{"compound": "Al5Mo", "space_group": "P6322", "system": "Li dopant on an Al site (Li_{Al}) (site 2 of 3), 10% Li", "method": "r2SCAN meta-GGA", "density of states within about 0.4 eV of the Fermi level [states/eV per atom]": 0.482}
{"compound": "MgHf2Ni2", "system": "(100) film, about 7 Å thick (on the ordered crystal's own axes), with Ti for the outermost Hf", "method": "DFT (PBEsol)", "mean distance to the nearest neighbour [Å]": 2.483, "height between the outermost atoms [Å]": 5.263, "distance from a replaced site to the nearest atom of the rest of the film [Å]": 2.349}
{"compound": "Al4Ir2Mn (0001) surface", "space_group": "R-3m", "system": "13.4 Å film", "method": "r2SCAN meta-GGA", "density of states within about 0.2 eV of the Fermi level [states/eV per atom]": 0.383, "spin polarisation near the Fermi level [%]": -46.24, "largest spin moment on one atom [μB]": 3.547}
{"compound": "HfTe", "system": "(11-20) film, about 7 Å thick", "method": "r2SCAN meta-GGA", "ionization energy [eV]": 3.7}
{"compound": "RhRbCs3O4", "space_group": "Cm", "method": "M06-SX", "computed band gap [eV]": 2.9}
{"compound": "AlScCl6", "space_group": "R3", "system": "neutral vacant Cl site (Va_{Cl}) (site 2 of 2), 32-atom cell", "method": "DFT-LDA", "net spin moment of the cell [μB]": 0.999, "largest spin moment on one atom [μB]": 0.298}
{"compound": "Nb3Si2 (100) surface", "space_group": "P4/mbm", "system": "10.1 Å film", "method": "r2SCAN+SOC", "remark": "doubtful: it includes the strain energy of another functional's geometry", "surface energy [J/m2]": 2.6}
{"compound": "WNa3O3F3", "space_group": "R3", "system": "neutral vacant Na site (Va_{Na}) (site 2 of 3), 30-atom cell", "method": "r2SCAN meta-GGA", "net spin moment of the cell [μB]": 1, "largest spin moment on one atom [μB]": 0.177}
{"compound": "Pt5SSe9", "space_group": "P3m1", "system": "neutral vacant Se site (Va_{Se}) (site 2 of 9), 60-atom cell", "method": "DFT-LDA", "density of states within about 0.4 eV of the Fermi level [states/eV per atom]": 0.270}
{"compound": "Cu2Sb2Se5", "system": "neutral Se vacancy (next to 2 Cu) in a sheet, 36-atom cell, from the pure elements", "method": "r2SCAN+SOC", "remark": "doubtful: it includes the strain energy of another functional's geometry", "defect formation energy [eV]": 0.4}
{"compound": "elpasolite-type K2LiFeF6", "space_group": "Fm-3m", "system": "neutral Li interstitial, 30-atom cell, from the pure elements", "method": "r2SCAN+rVV10", "remark": "doubtful: it includes the strain energy of another functional's geometry", "defect formation energy [eV]": -1.0}
{"compound": "OsO2Cl2", "system": "neutral Cl-on-Os antisite (Cl_{Os}) in a sheet, 20-atom cell", "method": "r2SCAN+SOC", "work function [eV]": 7.2}
{"compound": "ScAlN2", "space_group": "P2/m", "system": "neutral N vacancy (site 3 of 4), 32-atom cell, from the pure elements", "method": "DFT-LDA", "remark": "doubtful: it includes the strain energy of another functional's geometry", "defect formation energy [eV]": 4.3}
{"compound": "SnGe3 (001) surface", "space_group": "Cmcm", "system": "6.3 Å film, hydrogen-capped", "method": "r2SCAN+SOC", "surface energy relative to the bulk and H2 molecules [J/m²]": 0.350}
{"compound": "Ni4Co2Zr", "space_group": "I4/mmm", "method": "PET-OMat-S (machine-learned potential)", "energy of formation [eV/atom]": -0.2}
{"compound": "ScPt9Sn2", "space_group": "P4/mmm", "system": "Bi substituting for Sn, 1 in 4", "method": "r2SCAN+SOC", "density of states within about 0.4 eV of the Fermi level [states/eV per atom]": 0.397}
{"compound": "Al8Ni2PtAg3Ir2", "space_group": "Amm2", "method": "vdW-DF2", "density of states within about 0.4 eV of the Fermi level [states/eV per atom]": 0.303}
{"compound": "Ga2InP2Sb (010) surface", "space_group": "Cm", "system": "6.2 Å film", "method": "vdW-DF", "remark": "doubtful: it includes the strain energy of another functional's geometry", "surface energy [J/m2]": 0.6}
{"compound": "Sn3Si4C3", "space_group": "Cm", "system": "neutral vacant Si site (Va_{Si}) (next to 3 Si), 30-atom cell, from the pure elements", "method": "r2SCAN meta-GGA", "defect formation energy [eV]": 1.3}
{"compound": "LaRuIrB2", "space_group": "I-4m2", "method": "r2SCAN+SOC", "volume [Å³/atom]": 16}
{"compound": "Zn2Au2MgSr", "space_group": "P-3m1", "method": "DFT (PBEsol)", "lowest optical phonon at the zone centre (negative if imaginary) [cm⁻¹]": 51.85}
{"compound": "Zn4SSeTe2", "space_group": "R3m", "system": "I dopant on a Se site (I_{Se}) (site 2 of 2), 1 in 6", "method": "DFT-LDA", "remark": "doubtful: it includes the strain energy of another functional's geometry", "substitution energy [eV]": 1.4}
{"compound": "NpAsS", "space_group": "P4/nmm", "method": "PBEsol+SOC", "remark": "doubtful: differences from other cells or methods may come from unequal k-meshes, smearings or other settings", "density of states within about 0.2 eV of the Fermi level [states/eV per atom]": 1.833, "largest spin moment on one atom [μB]": 3.051, "largest orbital moment on one atom, in size [μB]": 2.261}
{"compound": "Sr2SeBr2", "system": "Te dopant on a Br site (Te_{Br}) in a sheet, 1 in 14", "method": "DFT (PBEsol)", "ionization energy [eV]": 6.1}
{"compound": "thortveitite-type manganese pyrophosphate", "system": "Au dopant on a Mn site (Au_{Mn}), 1 in 8", "method": "r2SCAN+rVV10", "remark": "not the ground state", "substitution energy [eV]": 5.4}
{"compound": "Ag3Au5Sn", "space_group": "Imm2", "method": "r2SCAN meta-GGA", "volume [Å³/atom]": 18}
{"compound": "ZnBa2Si3", "space_group": "Fmmm", "system": "Cu dopant on a Zn site (Cu_{Zn}), 1 in 4", "method": "DFT (PBEsol)", "substitution energy [eV]": -0.1}
{"compound": "Al2Ti (10-10) surface", "space_group": "P63/mmc", "system": "13.2 Å film", "method": "DFT (PBEsol)", "surface energy [J/m2]": 1.7}
{"compound": "Sr2LuBiO6", "space_group": "P21/c", "method": "r2SCAN+D4", "volume [Å³/atom]": 14}
{"compound": "VTi2WO8", "space_group": "Cmmm", "method": "HSE06 hybrid DFT", "remark": "not the ground state", "density of states within about 0.4 eV of the Fermi level [states/eV per atom]": 0.163, "spin polarisation near the Fermi level [%]": 85.31, "largest spin moment on one atom [μB]": 1.773}
{"compound": "TaNi14Ga", "space_group": "P4/mmm", "system": "Pd substituting for Ni (site 1 of 5), 1 in 28", "method": "r2SCAN+rVV10", "remark": "doubtful: it includes the strain energy of another functional's geometry", "substitution energy [eV]": 0.3}
{"compound": "BaGaTaO5", "space_group": "C2/c", "method": "DFT (PBEsol)", "energy of formation [eV/atom]": -2.7}